Computed values

monoclinic intermetallic Au3Sn4 in C2/m, #12, (100) surface, 7.5-Å-thick slab by r²SCAN => density of states within about 0.2 eV of the Fermi level 0.461 states/eV per atom
tetragonal intermetallic FeCo5Al4 in P4/mmm, #123, (110) surface, 8.0-Å-thick slab by r²SCAN => density of states within about 0.2 eV of the Fermi level 0.402 states/eV per atom, spin polarisation near the Fermi level -2.40 %, largest spin moment on one atom 3.111 μB
Ti2ZnAl3 in Cmmm, (100) surface, 5.8 Å film by HSE06 => density of states within about 0.2 eV of the Fermi level 0.394 states/eV per atom
cubic intermetallic PdAgZn2 in Fm-3m, #225 by PBEsol => density of states within about 0.2 eV of the Fermi level 0.303 states/eV per atom, mean Fermi velocity 11.63 10⁵ m/s, shear modulus (Hill average) 29.83 GPa, Young's modulus (Hill average) 83.59 GPa, elastic constant C11 147.7 GPa, elastic constant C12 137.4 GPa
orthorhombic intermetallic Ti3Ru3Ni2Al2 in Amm2, #38, (010) surface, 6.2-Å-thick slab by WC => density of states within about 0.2 eV of the Fermi level 0.767 states/eV per atom
trigonal barium lanthanum palladium phosphide BaLaPd2P2 in P-3m1, #164, (11-20) surface, 4.2-Å-thick slab by r²SCAN (remark: doubtful) => density of states within about 0.2 eV of the Fermi level 0.809 states/eV per atom
tetragonal intermetallic RuRh3 in P4/mmm, #123, (110) surface, 7.5-Å-thick slab by r²SCAN => density of states within about 0.2 eV of the Fermi level 1.583 states/eV per atom
tetragonal intermetallic CaAuAl in P4/nmm, #129 by MS-B86bl => density of states within about 0.2 eV of the Fermi level 0.492 states/eV per atom
MnIr2Ni6 in P-1, (001) surface, 10.8 Å film by PBEsol (remark: not the ground state) => density of states within about 0.2 eV of the Fermi level 1.682 states/eV per atom, spin polarisation near the Fermi level -4.41 %, largest spin moment on one atom 2.521 μB
orthorhombic scandium bismuth selenide Sc5BiSe4 in Immm, #71 by BEEF-vdW => density of states within about 0.2 eV of the Fermi level 0.609 states/eV per atom
monoclinic intermetallic La4RuAu in C2/c, #15, (010) surface, 12.7-Å-thick slab by r²SCAN => density of states within about 0.2 eV of the Fermi level 1.052 states/eV per atom
rhombohedral C3NTi2V2 in R-3m, #166, (11-20) surface, 5.9-Å-thick slab by PBEsol => density of states within about 0.2 eV of the Fermi level 0.495 states/eV per atom
monoclinic intermetallic Y3Au4Ga2 in C2/m, #12, (010) surface, 9.0-Å-thick slab by LDA => density of states within about 0.2 eV of the Fermi level 0.648 states/eV per atom
LaFe2Si in R3m, (11-20) surface, 7.8 Å film by mBEEF => density of states within about 0.2 eV of the Fermi level 0.757 states/eV per atom, spin polarisation near the Fermi level -22.33 %, largest spin moment on one atom 2.455 μB
intermetallic VPd3Cu2, slab model of the (101) surface, ~13 Å thick ({301} of the parent tetragonal lattice) by HSE06 => density of states within about 0.2 eV of the Fermi level 0.470 states/eV per atom
tetragonal intermetallic Y3ScAg2 in P4/mmm, #123, (101) surface, 13.6-Å-thick slab by HSE06 => density of states within about 0.2 eV of the Fermi level 0.738 states/eV per atom
Rh6CoPt2 in C2/m, (100) surface, 16.2 Å film by r²SCAN => density of states within about 0.2 eV of the Fermi level 1.254 states/eV per atom, spin polarisation near the Fermi level 0.53 %, largest spin moment on one atom 2.348 μB
monoclinic intermetallic Sr4GaBi in C2/c, #15, (110) surface, 15.1-Å-thick slab by PBEsol (remark: doubtful: a label or description may not fit the structure that was computed) => density of states within about 0.2 eV of the Fermi level 0.581 states/eV per atom
tetragonal intermetallic Rh2CoSn in I4/mmm, #139, (100) surface, 4.0-Å-thick slab by LDA => density of states within about 0.2 eV of the Fermi level 1.385 states/eV per atom, spin polarisation near the Fermi level -37.12 %, largest spin moment on one atom 1.710 μB
hexagonal intermetallic RhIn2 in P-62m, #189, (10-10) surface, 19.2-Å-thick slab by PBEsol => density of states within about 0.2 eV of the Fermi level 0.442 states/eV per atom
Cu3Sn in I4/mmm, (100) surface, 9.6 Å film by HSE06 => density of states within about 0.2 eV of the Fermi level 0.231 states/eV per atom
Sc4IrCu2Zn in R-3m, (10-10) surface, 4.0 Å film by rev-vdW-DF2 => density of states within about 0.2 eV of the Fermi level 1.009 states/eV per atom
cubic nickel arsenide Ni2As in Fm-3m, #225, (111) surface, 6.2-Å-thick slab by PBEsol => density of states within about 0.2 eV of the Fermi level 0.707 states/eV per atom
Hf3NbN4 in R-3m, (11-20) surface, 7.9 Å film by HSE06 => density of states within about 0.2 eV of the Fermi level 0.422 states/eV per atom